Simulation summary

At the r2SCAN+rVV10 level, the reaction H2 → H* + H* (dissociative adsorption) on bare β-Ga2O3(010) (slab model with a 1.37 nm² lateral cell) (remark: a product with both H on O may be much lower) shows a d_H-O (new bond, final state) of 0.97 Å and a d_H-Ga (new bond, final state) of 1.56 Å.